Calculations on PbCu2SiO6 in R3 (in the Cu2SnSiO6 lattice) with DFT-PBEsol yield a DOS within ~0.2 eV of E_F of 0.518 states/eV per atom, a spin polarization near the Fermi level of -98.45 % and a maximum spin magnetic moment on a single atom of 0.617 Bohr magnetons. Calculations on PdRuFe2 in Pmmm with DFT-PBEsol yield an atomic volume of 12.6 Å³/atom. With DFT-PBE, we obtain for LiKH2O2 in Amm2 (under 6 GPa) a cell length a of 3.528 angstrom, a b-axis length of 3.691 angstrom, a c-axis length of 9.830 angstrom, a density of 2.077 g/cc and an average nearest-neighbor distance ⟨d_NN⟩ of 1.344 angstrom. With DFT-PBEsol, we obtain for HfTi2C3 in C2/m a DOS within ~0.4 eV of E_F of 0.165 states/eV per atom. With Buckingham (force field), we obtain for rutile TiO2 in P4_2/mnm (+1% biaxial (001) strain at constant perpendicular cell length) a ΔE vs. the undeformed cell of 3.370 meV atom⁻¹ and a ⟨σ_∥⟩ (tension positive) of 5.195 GPa. With DFT-PBEsol, we obtain for Mg3ZnSe4 in Pm-3m (remark: doubtful) a DOS within ~0.2 eV of E_F of 0.061 states/eV per atom. Calculations on rhombohedral Bi2Se3 ((0001) plane strained biaxially by +1%) with DFT-PBE (remark: doubtful: the gap is so narrow that the bands may be crossed or inverted) yield a calculated VBM–CBM gap of 0.11 eV. As measured, unstrained Bi2Se3 (tetradymite, R-3m) has a band gap of 0.27 eV (298 K). Calculations on Al3B2P2As3 in R3m with DFT-PBE yield a hole effective mass (harmonic mean over directions) of 0.286 mₑ. Calculations on Au in Fm-3m with DFT-r2SCAN yield a c44 of 26.62 GPa. Measurements on Au (Fm-3m) find a C44 of 42 GPa (fcc, 298 K). Calculations on SrC2N2Se2 in C2/c with DFT-PBEsol yield an atomic volume of 20.1 Å³/atom. With PET-OMat-S (machine-learned potential), we obtain for Pd3PtSi4 in P4mm an atomic volume of 14.6 Å³/atom. Calculations on AgCuSnBi in P3m1 with DFT-PBEsol yield a calculated VBM–CBM gap of 0.00 eV.